DFT results

## O interstitial defect near the Al2SiO5–GaN(0001) interface, 5.4 Å into the GaN from interface 2, the N face, (000-1), of GaN against Al2SiO5, bonded to 4 Ga at charge +2, bonded to 3 Ga at charge -2
hybrid DFT (HSE06) results
remark: one site in one model; this method missed its lab check
(0/-2) charge transition level above the VBM of GaN: 2.87 eV
thermodynamic transition level (0/-2), energy below the conduction band edge of GaN: 0.34 eV
Et − Ev (0/-2), a-Al2SiO5: 3.82 eV
energy from the 0/-2 transition level up to the amorphous Al2SiO5 CBM: 1.90 eV

## missing N atom near the interface of a Si3N4 film on GaN(1-100), 0.5 Å into GaN from interface no. 2, site having 3 Ga and 1 Si atoms as bonding partners
TASK results
remark: one site in one model; a metastable level in HSE06; includes a wider rearrangement of the stack; involves a charge at which the stack's own anions bond to each other; not converged with the cell's size; the same calculation in HSE06 missed its lab check
(+3/+2) charge transition level above the VBM of GaN: 1.27 eV

## an O vacancy near the interface of SiO2 on GaN(1-100), 4.5 Å into the amorphous SiO2 from interface 1, at a site bonded to 2 Si
DFT (r2SCAN) results
remark: one site in one model; a metastable level in HSE06; not converged with the cell's size; the same calculation in HSE06 missed its lab check
(+2/+1) charge transition level above the VBM of GaN: 0.86 eV

## C_N substitutional defect near the Al2O3/GaN(0001) interface, 1.5 Å into the GaN from its (0001) gallium-face interface with Al2O3 (interface 1)
TASK results
remark: one site in one model; one charge is only metastable; includes a wider rearrangement of the stack; its depth differs with its charge; the same calculation in HSE06 missed its lab check
(+5/+4) charge transition level above the VBM of GaN: -1.01 eV
(+4/+3) charge transition level above the VBM of GaN: -0.41 eV
(+3/0) charge transition level above the VBM of GaN: -0.05 eV

## Al vacancy near the interface of pseudomorphic Al0.5Ga0.5N on GaN(0001), interface 2: N-polar GaN(000-1) in contact with Al0.5Ga0.5N, site 3.5 Å into Al0.5Ga0.5N with 4 N neighbours
DFT (r2SCAN) results
remark: one site in one model; a metastable level in HSE06; the defect moves or rebonds away from this site; not converged with the cell's size; the same calculation in HSE06 missed its lab check
(+3/+2) charge transition level above the VBM of GaN: 0.32 eV